{"formula": "low-density amorphous InGaZnO4 (4.75 g/cm³)", "case": "O atom (bonded to 2 In, 1 Ga and 1 Zn; 2.57 Å from the defect) at interstitial H (charge -1; as H on metal; nearest metals Zn at 1.7 Å, In at 1.8 Å, Zn at 2.9 Å, In at 3.2 Å and Ga at 3.3 Å)", "xc": "r²SCAN", "remark": "such values missed their lab check; a learned potential made the glass; usually not the lowest form at this charge; the sign means little, as η is near 1", "¹⁷O QCC (C_Q) [MHz]": 3.83, "electric field gradient asymmetry parameter": 0.95}